HSE06 hybrid DFT predicts that CaPb2Ti3O9 [Cmmm] (at 4.5 GPa) has a theoretical min. direct gap of 3.059 eV.
r2SCAN meta-GGA predicts that SnPtO4 [P2/m, No. 10] has a formation energy of -1.24 eV atom⁻¹.
HSE06+D3(BJ) gives ordered Zr0.5Ti0.5Te2 [P2/m, No. 10] (+1.2% (100) biaxial strain) a theoretical Eg of 0.00 eV.
r2SCAN meta-GGA predicts that ordered CdSn0.5Ge0.5P2 [Ama2, No. 40] has a volume of 24.3 Å³/atom.